Calculated properties

With r2SCAN+rVV10, we obtain for amorphous In70Mg20Sn10 oxide (remark: a learned potential made the glass; this method failed its lab check; its conductivities tend to be low) a thermal conductivity at 600 K from Allen-Feldman theory of 0.863 W/mK.
Calculations on Te53Si47 glass with DFT (r2SCAN) (remark: a learned potential made the glass) yield a static dielectric constant of 11.216.
With hybrid DFT (HSE06), we obtain for a Te atom occupying a Si site in O66.67Si33.33 glass (remark: this method missed its lab check; a learned potential made the glass; HSE06 spreads holes too much in silica; only 3 of 6 sites gave a value; often inside a band) a site-to-site standard deviation of the vertical transition level (+1 → +2) relative to the valence band maximum of 0.11 eV.
With r2SCAN+rVV10, we obtain for Ta2O5-Nb2O5 glass (molar ratio 53:47) (remark: a learned potential made the glass; the cells have voids; this method failed its lab check; its conductivities tend to be low) a thermal conductivity at 600 K from Allen-Feldman theory of 0.731 W/mK.
With r2SCAN+rVV10, we obtain for C52H48 glass (1.716 g/cc) (remark: a learned potential made the glass; this method failed its lab check; its conductivities tend to be low) a thermal conductivity at 600 K from Allen-Feldman theory of 1.21 W/mK.
Calculations on Se46S29Ge25 glass with r2SCAN with HSE06's shift (remark: a learned potential made the glass) yield a n at 1550 nm of 2.297.
Calculations on Si0.57Mg0.43O1.01N0.37 glass with DFT (r2SCAN) (remark: a learned potential made the glass) yield a static dielectric constant of 8.190.
Calculations on an Yb atom occupying a Sc site in O60Sc40 glass (site average) with DFT (r2SCAN) (remark: the same calculation in HSE06 failed its lab check; a learned potential made the glass) yield a (+/0) charge transition level above the VBM of 0.14 eV and a (0/−) charge transition level above the VBM of 3.08 eV.